formula, space group, system, theory, result
ordered Hf0.5Zr0.5VSe4, "P2/m, #10", P = 1 GPa, rev-vdW-DF2, density of electronic states g(E) within roughly 0.4 eV on either side of the Fermi level 0.514 states/eV per atom; spin polarization near E_F 55.78 %; maximum spin magnetic moment on a single atom 1.208 Bohr magnetons
C5H10CdN4O4S2, "P212121, #19", P = 2 GPa, HSE06+D3(BJ), average volume per atom 10.0 Å^3/atom
Cd2As2O7, "P-1, #2", fixed Mg2As2O7 cell, HSE, energy at which optical absorption first reaches 10 per micrometre 5.469 eV; reflectance at 589 nm 9.037 %; index of refraction at 589 nm 1.860; extinction coefficient at 589 nm 0.000; index of refraction at 193 nm 2.138; extinction coefficient at 193 nm 0.345
Ag7Cu2Sn3, "P3m1, #156", -, PET-OMat-S (machine-learned potential), elastic constant C44 7.64 GPa; Poisson's ratio ν_H in the Hill approximation 0.456
VMo2O8, P-3m1, -, v2-sregTM, magnetization M 0.09 μB/atom
tetragonal PbO, -, +2.25% [100]/[001] shear strain, r2SCAN+rVV10, direction-averaged hole mass m_h (harmonic mean) 2.671 mₑ; energy relative to the unstrained structure 0.670 meV atom⁻¹; shearing stress 0.481 GPa
C16H4Cl4Bi4, "P-1, #2", -, r2SCAN+D3(BJ), density ρ 4.091 g/cm3; mean nearest-neighbour (NN) spacing 1.467 Å; cell parameter a 5.770 Å; b-axis lattice constant 7.802 Å; unit-cell edge length c 11.38 Å; ⟨d⟩ from the Bi site to its 2 NNs 2.214 Å
InSc2CSn, "P4/mmm, #123", -, r2SCAN-L, average volume per atom 19.1 Å^3/atom